{"compound": "V4WCr3N4", "space_group": "Amm2", "method": "PBEsol+DMFT", "maximum dynamically screened moment of a d shell in the paramagnetic state [Bohr magnetons]": 0.162, "maximum short-time (τ = 0) d-shell moment [Bohr magnetons]": 1.953, "quasi-particle mass in units of the bare band mass": 1.293}